Simulation summary

formula; symmetry; system; functional; remark; maximum host-atom displacement [Å]
ordered Sn0.375Si0.125Ge0.5; No. 8; neutral V_Ge defect (site 1 of 8), supercell size: 48 atoms; r2SCAN; -; 2.048
TiSn2PtSe8; No. 156; neutral O_i defect, supercell size: 36 atoms; r2SCAN+rVV10; -; 0.575
TiGeO4; Cm; neutral Ti interstitial, 36-atom cell; r2SCAN; -; 0.592
SrW2O6; No. 12; neutral V_O defect (site 1 of 2), supercell size: 27 atoms; HSE06; -; 0.156
Ge15C; P1; neutral Ge vacancy (site 11 of 15), 32-atom cell; r2SCAN; -; 1.867
Cs4Au2HCl; No. 10; neutral Cl_i defect, supercell size: 32 atoms; r2SCAN; -; 5.044
TaMo3Se7Te; No. 156; neutral O_i defect, supercell size: 36 atoms; r2SCAN+rVV10; doubtful: the cells may differ in a second way, such as a distortion that only some of them made, so their differences needn't come from the stated change; 1.581
6H-perovskite Ba3LaRu2O9; -; neutral O_i defect, supercell size: 30 atoms; r2SCAN; -; 0.438
HfTa5C5; No. 12; neutral B_i defect, supercell size: 33 atoms; r2SCAN; -; 0.069
TaIr7; No. 225; neutral C_i defect, supercell size: 32 atoms; r2SCAN; -; 0.187
TiIrGe; No. 62; neutral C_i defect, supercell size: 24 atoms; r2SCAN; -; 0.227
ordered In0.75Al0.25As; No. 115; neutral In_i defect, supercell size: 32 atoms; r2SCAN; -; 0.301
B7P4AsSb2; No. 8; neutral Li_i defect, supercell size: 42 atoms; r2SCAN; -; 0.067
rutile-type silicon dioxide; -; neutral O_i defect, supercell size: 24 atoms; r2SCAN; -; 0.578
NiZnAs; No. 129; neutral Ni_i defect, supercell size: 24 atoms; r2SCAN; -; 0.143
ordered CdS0.4Se0.6; No. 119; neutral Cd_i defect, supercell size: 30 atoms; r2SCAN; -; 0.202
K2Ag2TiS4; C222; neutral O interstitial, 36-atom cell; r2SCAN; -; 0.500
YGaAl2N4; No. 6; neutral V_N defect (next to 3 Al), supercell size: 32 atoms; HSE06; -; 0.192
In5Al; Cmmm; neutral H interstitial, 36-atom cell; r2SCAN; doubtful: the cells may differ in a second way, such as a distortion that only some of them made, so their differences needn't come from the stated change; 1.056
Pb7Se4Te3; No. 8; neutral Te_i defect, supercell size: 42 atoms; HSE06; -; 1.245
In6GaAlN8; No. 156; neutral N_i defect, supercell size: 32 atoms; r2SCAN; -; 0.521
Y2Cr2CSi2; No. 12; neutral Cr_Y defect, supercell size: 28 atoms; r2SCAN; doubtful; 0.083
ordered Hf3.5Zr0.5N3; No. 6; neutral O_i defect, supercell size: 28 atoms; r2SCAN; -; 0.096
Tl2CrFeF6; No. 139; neutral Li_i defect, supercell size: 30 atoms; PBEsol; -; 0.513
Ba2SrV2O8; No. 166; neutral Sr_i defect, supercell size: 26 atoms; r2SCAN; -; 0.512
ZrSn2O6; No. 162; neutral Sn_i defect, supercell size: 27 atoms; r2SCAN; -; 1.386
V2Pt3Se5Te5; No. 1; neutral Te_i defect, supercell size: 30 atoms; r2SCAN+D3(BJ); -; 1.596
Ti3Mo3Al2; No. 155; neutral C_i defect, supercell size: 32 atoms; r2SCAN; -; 0.396
PdAu3Al; No. 12; neutral N_i defect, supercell size: 30 atoms; r2SCAN; -; 0.397
BaMn2Sn2; No. 139; neutral He_i defect, supercell size: 25 atoms; PBEsol; -; 0.416
Mg4AuSn; No. 166; neutral Au_i defect, supercell size: 24 atoms; r2SCAN; -; 0.067
La2Pd6BSn; No. 12; neutral Sn_i defect, supercell size: 30 atoms; r2SCAN; -; 1.405